Computed values

formula; space group; system; functional; remark; result
Ta5As2P3; P-6m2; Sb at the P position (site 2 of 2), 1 in 9; r2SCAN; -; "lattice parameter a 3.374 angstrom; unit-cell parameter c 16.99 angstrom; average distance from the dopant site to its 6 nearest neighbors 2.690 angstrom; change in average atomic volume 2.174 %"
ScRh2PtB (scandium rhodium platinum boride); P2/m; Zn at the Pt position, 1 in 6; r2SCAN; -; electronic DOS in a window of about ±0.4 eV centered on the Fermi energy 0.228 states/eV per atom
PbHg3Se4; Pmn21; -; r2SCAN; -; electron effective mass m* 0.83 m_e
Ti2HfZr3GeSi2; Amm2; -; PET-MAD-S 1.6 (machine-learned potential); -; "S-wave velocity of the polycrystalline material 3.137 km/s; Debye temperature from elastic constants 392.6 K"
W-Mo-Cr compound W2Mo8Cr; C2/m; (100) slab, 7.6 Å film; r²SCAN+rVV10; -; surface energy 4.09 J/m2
Tl2PdBr4 (thallium palladium bromide); P4/mmm; neutral Br-site vacancy, 28-atom cell, from the pure elements; HSE06; doubtful: it includes the strain energy of another functional's geometry; E_f 1.72 eV
Mg3MnSn2Br18 (magnesium manganese tin bromide); P-1; -; LAK; -; maximum local spin moment 3.402 μB
BaSr3Hf2Se8; Pm; -; PBEsol; -; atomic volume 30.0 Å3/atom
Pd3ZnIn2; P4/mmm; (101) surface, 6.0 Å film; HSE06; -; calculated energy band gap 0.00 eV
AlGa3SeTe5 (010) surface; Cm; 8.3 Å film; r²SCAN+rVV10; -; VBM depth below vacuum 5.56 eV
Mo2YSi2C; P4/mmm; Ga at the Si position, 1 in 16; r²SCAN+SOC; -; electronic DOS in a window of about ±0.4 eV centered on the Fermi energy 0.481 states/eV per atom
Ca2NbN3 (calcium niobium nitride); Cmc2_1; neutral H interstitial, 36-atom cell, from the pure elements; MACE-MPA-0 (machine-learned potential); -; E_f -0.05 eV
In8P3As2Sb3; Cm; Si substituting for P (site 1 of 3), 1 in 9; r2SCAN; doubtful; substitutional energy 1.24 eV
Al3InAsSb3; Amm2; neutral Al antisite on the In site, 32-atom cell, from the pure elements; r²SCAN+rVV10; -; E_f -0.15 eV
NbTi2C3 (niobium titanium carbide); P-3m1; (10-10) slab, 10.7 Å film; r2SCAN; -; surface energy 3.81 J/m2
EuCr2As2 (europium chromium arsenide); Immm; Fe at the Cr position, 1 in 16; PBEsol; -; substitutional energy -0.08 eV
Cd2HgTe3; Pmn21; (100) surface, 6.9 Å film; HSE06; -; calculated energy band gap 1.92 eV
LaCo4B4 (lanthanum cobalt boride); P4_2/n; (001) slab, 5.6 Å film; r2SCAN; -; surface energy 2.61 J/m2
Ti-Au compound TiAu9; C2/m; -; r2SCAN; -; electronic DOS in a window of about ±0.4 eV centered on the Fermi energy 0.432 states/eV per atom
Hf3Zr5N8 (hafnium zirconium nitride); R-3m; Ti at the Zr position (site 3 of 3), 1 in 10; PBEsol; -; electronic DOS in a window of about ±0.4 eV centered on the Fermi energy 0.317 states/eV per atom
Mn-Fe-Co compound Mn2Fe5Co; I4mm; (100) slab, 3.9 Å film; PBEsol; doubtful; calculated energy band gap 0.00 eV
Sc2NiIn; P4/mmm; -; MS0; -; "electronic DOS in a window of about ±0.2 eV centered on the Fermi energy 0.561 states/eV per atom; ⟨v_F⟩ 4.763 10⁵ m/s"
YH2Cl; P6/mmm; -; HSE06; -; calculated minimum direct band gap 2.086 eV
Sr8Si3GeO16; P1; -; SevenNet-0+D3(BJ) (machine-learned potential); -; "S-wave velocity of the polycrystalline material 3.099 km/s; Debye temperature from elastic constants 423.2 K"
Ag2CuInS4 (silver copper indium sulfide); I-4; (100) slab, 8.4 Å film; r2SCAN; -; electronic DOS in a window of about ±0.2 eV centered on the Fermi energy 0.424 states/eV per atom
Sc3Zn7Ga2; C2/m; (100) surface, 4.2 Å film; r2SCAN; doubtful; electronic DOS in a window of about ±0.2 eV centered on the Fermi energy 0.617 states/eV per atom
K2Sc2Bi2Se; I4/mmm; -; PBEsol; -; electronic DOS in a window of about ±0.4 eV centered on the Fermi energy 0.331 states/eV per atom
TaTi4C5 (tantalum titanium carbide); I4/m; (001) slab, 6.5 Å film; HSE06; doubtful: it includes the strain energy of another functional's geometry; surface energy 1.83 J/m2
TaNi4Al5; P4/mmm; (101) surface, 11.2 Å film; HSE06; -; work function φ 4.37 eV
Ga2InTeSe2; Cm; 2D form, 1 layer; HSE06+D3(BJ); doubtful; VBM depth below vacuum 5.71 eV
WMo2S6 (tungsten molybdenum sulfide); Cm; neutral S antisite on the Mo site, 36-atom cell; HSE06+D3(BJ); -; "calculated width of the largest electronic gap close to E_F 0.608 eV; calculated energy gap between occupied and unoccupied states 0.608 eV"
IrPt5Pd4Si5 (iridium platinum palladium silicide); C2; far pair; r²SCAN+SOC; -; electronic DOS in a window of about ±0.4 eV centered on the Fermi energy 0.306 states/eV per atom